| compound | space group | theory | result |
|---|---|---|---|
| BaLa2S4 | Pnma | r2SCAN+rVV10 | elastic stiffness C11 75.2 GPa; elastic stiffness C12 38.8 GPa; elastic stiffness C13 30.7 GPa; elastic stiffness C22 109 GPa; elastic stiffness C23 48.7 GPa; elastic stiffness C33 88.5 GPa |
| PtSi | P4/nmm | r²SCAN | elastic stiffness C11 251 GPa; elastic stiffness C12 161 GPa; elastic stiffness C13 134 GPa; elastic stiffness C33 442 GPa; elastic stiffness C44 106 GPa; elastic stiffness C66 106 GPa |
| Y5Co4 | C2/m | r²SCAN | elastic stiffness C44 32.3 GPa; elastic stiffness C55 34.9 GPa; elastic stiffness C66 33.8 GPa; elastic stiffness C15 -0.2 GPa; elastic stiffness C25 8.5 GPa; elastic stiffness C35 -14.8 GPa |
| Ca2Mn(BO3)2 | C2/m | r2SCAN+U | elastic stiffness C44 5.8 GPa; elastic stiffness C55 61.2 GPa; elastic stiffness C66 47.7 GPa; elastic stiffness C15 20.4 GPa; elastic stiffness C25 -4.5 GPa; elastic stiffness C35 2.0 GPa |
| MnPd2 | Pnma | r²SCAN | elastic stiffness C44 83.3 GPa; elastic stiffness C55 34.0 GPa; elastic stiffness C66 83.7 GPa |
| LaAu2In | P63/mmc | r²SCAN | elastic stiffness C11 126 GPa; elastic stiffness C12 71.2 GPa; elastic stiffness C13 65.4 GPa; elastic stiffness C33 123 GPa; elastic stiffness C44 26.6 GPa |
| Cu6RhF12 | R-3 | r²SCAN | elastic stiffness C15 -4.1 GPa |
| Ti4Pd3Cu4 | Immm | r²SCAN | elastic stiffness C11 188 GPa; elastic stiffness C12 170 GPa; elastic stiffness C13 102 GPa; elastic stiffness C22 197 GPa; elastic stiffness C23 140 GPa; elastic stiffness C33 257 GPa |
| Ti5In2Al | I4/mmm | r²SCAN | elastic stiffness C11 141 GPa; elastic stiffness C12 112 GPa; elastic stiffness C13 67.4 GPa; elastic stiffness C33 169 GPa; elastic stiffness C44 84.9 GPa; elastic stiffness C66 88.4 GPa |
| Sc2Zr3Fe2 | C2/m | r²SCAN | elastic stiffness C11 117 GPa; elastic stiffness C12 61.4 GPa; elastic stiffness C13 72.5 GPa; elastic stiffness C22 139 GPa; elastic stiffness C23 63.8 GPa; elastic stiffness C33 127 GPa |
| C5H15NO7P2 | P-1 | r2SCAN+rVV10 | elastic stiffness C45 -1.4 GPa; elastic stiffness C46 -0.8 GPa; elastic stiffness C56 0.5 GPa |
| Cd(C4H3N2Cl)2(SCN)2 | P-1 | r2SCAN+rVV10 | elastic stiffness C45 -1.0 GPa; elastic stiffness C46 -1.8 GPa; elastic stiffness C56 -0.3 GPa |